Calculated properties

When the Au(Si)-Se(Si) complex in Si (spin-polarized, total moment 2 μB at charge state +1 and 1 μB at charge state 0) is calculated with r²SCAN (remark: the spin is unsure; the carrier changes its orbital on the way; such barriers missed their lab check, and real ones can be far lower), the ΔEb for e⁻ capture (Marcus), initial charge state +1 is 0.20 eV and the Marcus activation energy for hole capture by the defect in charge state 0 is 0.08 eV.
We ran RPBE on rescaled r2SCAN geometries on a freestanding 1.53 nm thick membrane with (111) surface orientation, made of cubic Al2Sc (space group Fd-3m) ([1-21] transport at 300 K, 13 atomic layers, two Al-terminated surfaces with an as-cut outer Al–Sc interlayer distance of 1.64 Å) (remark: not checked against measurements) and found that its conductance per unit width in the ballistic limit is 7.81 G₀/nm, its ballistic conductance per unit cross-sectional area is 0.391 ×10¹⁵ S/m², its ballistic conductance per unit area normalised by its bulk value is 0.731 and its relative conductivity σ/σ_bulk (constant-τ approximation, same τ for both) is 0.632.
We ran r2SCAN+rVV10 on polar o-Hf0.5Zr0.5O2 with 12.5% of the cations replaced by Ti ((111) thin film, in-plane biaxial strain 0%, one Hf14Zr14Ti4O64 quasirandom supercell, homogeneous ferroelectric switching with the path passing through the tetragonal polymorph) (remark: the tetragonal structure is distorted) and found that its VTS per cation is 33.34 Å^3 and its calculated bandgap energy (at the transition state) is 3.39 eV.
When Mo(NH3)P(PF3)3* → Mo(NH3)(PF3)3* + P* on the Mo/N-terminated β-Mo2N(001) surface is calculated with optB88-vdW//rev-vdW-DF2 (remark: this method puts whole depositions too far uphill), the reaction energy at infinite separation of the adsorbed species is -0.48 eV.
We ran optB88-vdW on rev-vdW-DF2 geometries on an ordered monolayer of the amine C8H19N (R-NH2 → RNH2*, R = octyl) on clean Al(111) single-crystal surface (coverage 4.84 molecules nm⁻², 1 per surface cell) (remark: not checked against measurements; noisy by about 0.05 eV) and found that its work function Φ of the uncoated substrate is 4.26 eV.
When a Ga atom (neighbours O at 1.82, 1.85 and 1.88 Å; nearest metal Ga at 2.91 Å; 1.63 Å from the defect) with the most spin in its sphere at an O vacancy (charge +1; the missing O was bonded to 3 Ga; nearest metals Ga at 1.6 Å, Ga at 2.1 Å, Ga at 2.2 Å, Ga at 3.1 Å and Zn at 3.3 Å) in Ga-Zn-O in the amorphous phase (Ga:Zn at. ratio 2:1) is calculated with r²SCAN (remark: not checked against measurements; a learned potential made the glass; this method's Ga and In couplings were 30 to 70% too small in two measured radicals; the isotropic part lacks core polarization; this form is never the stable one in HSE06), the A_iso(⁶⁹Ga) is 2179 MHz, the principal ⁶⁹Ga hyperfine coupling constant of smallest magnitude is 2101 MHz, the intermediate-magnitude principal value of the ⁶⁹Ga hyperfine tensor is 2102 MHz and the largest-magnitude principal component of the gallium-69 hyperfine interaction is 2333 MHz.
We ran r2SCAN+rVV10 on rescaled r2SCAN geometries on Br bound to the Si vacancy in orthorhombic NiSi (space group Pnma) (6 Ni and 2 Si around the Br atom, energy to form the vacancy counted, Br2 gas as the Br source, removed Si placed in a pure Si reservoir) (remark: not checked against measurements) and found that its solution energy without ZPE correction is 3.06 eV and its dissolution energy with r2SCAN zero-point correction is 3.08 eV.
When the etch step (*N)2SiF2 + HBr(g) → (*N)SiBrF2 + *NH (HBr breaking the Si-N back bond; once the site has reacted with 1 HF; the site also has a dative bond to *NH2) on β-Si3N4(0001) with a NH2 coverage of 6.0 nm⁻² and a NH coverage of 6.0 nm⁻² (surface area of 1.50 nm² per cell) is calculated with rev-vdW-DF2//r2SCAN+rVV10 (remark: not checked against measurements; other bonds change too), the reaction energy from the separated reactants to the product, at the best site found is -0.81 eV.
We ran ωB97X-D3(BJ) on the transition state for protolytic elimination of HF from PtF6 + CH3CH(CH3)OH to form Pt(CH3CH(CH3)O)F5 in the gas phase (triplet pathway, step 2 of 2) and found that its absolute value of the imaginary frequency is 114 1/cm, its sum of Hirshfeld charges on the atoms of the first reactant is -0.27 e and its α minus β electron population on the first reactant's atoms is 0.98.
When the band of the rock of CH3 bonded to N (mixed with the antisymmetric deformation of CH3 bonded to N; the highest in wavenumber of 4 such; 3 modes per cell) at the reacting site after the step Hf(NMe2)4 → Hf(NMe2)3* + NMe2* on uncovered (111) face of iridium (in-plane cell area of 1.0 nm²) is calculated with r2SCAN+rVV10 (remark: such values missed their lab check in r2SCAN+rVV10; the product may have lower forms), the intensity-weighted centroid of the harmonic frequencies is 1267 1/cm.
We ran rev-vdW-DF2 with HSE06 band edges on the point defect Ag(i) in α-As2Se3 (using elemental reference phases for the atomic chemical potentials) (remark: a lower state may be missing; not checked against measurements) and found that its E_form (EF at midgap) is 0.29 eV and its stable charge state q at midgap EF is 1 e.
When the point defect C(i) in monoclinic ZrO2 (net spin moment: 0 μB for charge 0, 1 μB for charge -1, metastable defect configuration for charge 0) is calculated with r²SCAN (remark: one charge is never the lowest (negative U); the host also self-traps holes; such energies were too low in their lab check), the vertical emission energy for radiative hole capture at charge state -1 is 1.52 eV.
We ran a mean-field microkinetic model on RPBE//rev-vdW-DF2 (worse than guessing on published processes) on thermal ALD of CuAl2 on Al/Cu-terminated θ-CuAl2(101) from [Cu(iPr-amd)]2, then Al(C2H5)3 (doses: 10 Pa for 2 s then 100 Pa for 10 s, with 5 s purges, iPr-amd: N,N'-diisopropylacetamidinate) (remark: this model missed its lab check; growth from the precursor alone may be false; the precursor already loosens a ligand as it lands; the model has no sink for the precursor's carbon, so any that stays limits growth; saturation is unsure, as dense layers rebuild the surface; growth, off the film's composition, with solid AlN favoured; the amount may depend on the film's assumed reach; the co-reactant alone keeps depositing its own metal) and found that its net Al loading per cycle at T = 400 °C is 3.8 atoms/nm² and its net Cu loading per cycle at T = 400 °C is 5.4 atoms/nm².
We ran rev-vdW-DF2 on an ordered monolayer of the phosphonic acid C6H7O3P (R-PO(OH)2 → RPO3H* + H*, R = phenyl, H* on a surface anion) on clean (10-10) facet of GaN (coverage 3.04 molecules nm⁻², 1 per surface cell) (remark: not checked against measurements; protons moved, so the layer isn't quite the equation's product) and found that its per-molecule reaction energy ΔEr (from the uncoated surface and gaseous reactant, ΔEr < 0 favorable) is -5.39 eV and its grafting energy per unit area from the vapour onto the ungrafted surface (negative = favourable) is -16.4 eV/nm².
When an Al atom (in C4H10AlO4; bonded to 2 O, and to 3 O of the surface) of the adsorbed product of the step O-AlMe(OiPr)* + O3 → O-Al(OiPr)(OOOMe)* (earlier: AlMe2(OiPr) monomer binds at O-H and loses Me as CH4) on hydroxylated α-Al2O3 (0001) facet with bridge-bonded OH at a surface concentration of 15.3/nm² (adsorbate coverage of 0.73 per nm²) is calculated with r2SCAN ΔSCF on r2SCAN+rVV10 geometries (remark: not checked against measurements; the product may have lower forms), the Al 2p3/2 core-level shift relative to Al bonded to O and 2 C in gas-phase AlMe2(OiPr) is -1.58 eV, the initial-state part of the Al 2p3/2 shift (relative to Al bonded to O and 2 C in gaseous AlMe2(OiPr)) is -0.65 eV and the final-state part of the Al 2p3/2 core-level shift relative to Al bonded to O and 2 C in gas-phase AlMe2(OiPr) is -0.93 eV.
When the point defect Au(Ga) in luzonite-type Ga3AlAs4 (ordered alloy, under the most favorable growth conditions for the defect, Δμ_Au = 0 eV and Δμ_Ga = -0.83 eV relative to the elemental phases) is calculated with r2SCAN with HSE06 band edges (remark: a lower state may be missing; not checked against measurements), the formation energy E_f of the defect with charge +1 for a Fermi level at the top of the valence band is 1.87 eV.
We ran r2SCAN on HSE06 geometries on the C(Si)-Na(i) complex in α-quartz SiO2 (charge 0, spin 1/2, about C1 symmetry, nucleus: Si with 4 O at 1.60 to 1.65 Å, 2.69 Å from the atom with the most spin) (remark: the isotropic part lacks core polarization) and found that its ²⁹Si Fermi contact term is -16.2 MHz and its axial spin-dipolar term b of the ²⁹Si A-tensor (A∥ = a_iso + 2b) is -1.85 MHz.
When P on Al's site in wurtzite AlN (space group P63mc) (net spin 0 μB at charge 0 and 1 μB at charge -1) is calculated with HISS (remark: one charge is never the lowest (negative U); the carrier changes its orbital on the way; such barriers missed their lab check, and real ones can be far lower), the ΔEb for e⁻ capture (Marcus), initial charge state 0 is 0.08 eV.
We ran PBE0-D3(BJ)//ωB97X-D3(BJ) on the gas-phase protolysis Ti(OH)I3 + H2O → Ti(OH)2I2 + HI (remark: the same calculation in ωB97M-V missed its lab check on transition metals' reaction enthalpies; a structure keeps a stray imaginary mode) and found that its 298 K reaction enthalpy is 8.1 kJ/mol.
We ran transition-state theory on r2SCAN+rVV10 on a single Zn adatom on the Au(111) surface (remark: this method missed its lab check on barriers; only a scale, as the barrier is under 3 kT) and found that its per-path rate constant for hopping in the lowest-barrier direction at 250 °C is 2.4e+11 s⁻¹ and its per-path rate constant for hopping in the lowest-barrier direction at 400 °C is 3.8e+11 s⁻¹.
We ran harmonic transition-state theory on rev-vdW-DF2 on *N2O → *N2 + *O on CO*-precovered Ru(0001), 9.8 CO* nm⁻² (in-plane cell area 1.02 nm²) (remark: this method missed its lab check on clean surfaces' barriers) and found that its log10 of the forward rate constant in s⁻¹ at 200 °C is 7.8, its log10 of the forward rate constant in s⁻¹ at 300 °C is 8.5, its log10 of the forward rate constant in s⁻¹ at 400 °C is 9.1, its log10 of the reverse rate coefficient in s⁻¹ per surface site at 300 °C, for unit coverages of the reacting species is -14.8 and its log10 of the reactive sticking coefficient at 300 °C, neglecting site blocking by the layer is -0.5.
When the reaction Si-O + HBr → Si-Br + H-O of one molecule with one Si-O bond in glassy HfSiO4 (one bond selected for low TS and product energies, r = 1.6 Å, CN(attacked Si) = 4 O, CN(leaving O) = 2 Si, angle at the leaving atom 130°) is calculated with r2SCAN+rVV10 (remark: this method missed its lab check on reaction energies; a learned potential made the glass; the search is unsure in glasses with a metal; the attacked bond doesn't fully break), the ΔGr (T = 25 °C, pi = 1 bar for every gas) is 0.13 eV, the ΔGr (T = 400 °C, pi = 1 bar for every gas) is 0.73 eV and the ΔGr (T = 900 °C, pi = 1 bar for every gas) is 1.50 eV.
When SnO2 (P42/mnm) doped on the Sn site at an atomic ratio V/(V+Sn) of 4.17% (1.1×10²¹ cm⁻³) (neutral dopants arranged periodically, fixed undoped r2SCAN cell, without spin-orbit interaction) is calculated with LAK on r2SCAN geometries (remark: not checked against measurements), the calculated band centre of the majority-spin V d impurity band in the band gap above the VBM is 0.78 eV, the calculated Ed,min − EV for the majority-spin V d level in the gap is 0.78 eV, the calculated upper edge of the majority-spin vanadium d level in the band gap above the valence-band maximum is 0.79 eV, the occupancy of the majority-spin in-gap V d level is 100 % and the fraction on V of the majority-spin V d level in the gap is 82 %.
We ran harmonic transition-state theory on r2SCAN+rVV10//rev-vdW-DF2 on the surface reaction SiH3CH3* → SiH2CH3* + H* over PtSi(011), Si-terminated, axes b < a < c, with a preadsorbed Pt density of 17.7 per nm² (in-plane cell area 1.58 nm²) (remark: the same calculation in rev-vdW-DF2 missed its lab check on clean surfaces' barriers; an adsorbed state may be short-lived; it may split as it lands; no saddle was found on the path) and found that its log10 of the forward rate constant in s⁻¹ at 200 °C is 12.8, its log10 of the forward rate constant in s⁻¹ at 300 °C is 13.0 and its log10 of the forward rate constant in s⁻¹ at 400 °C is 13.0.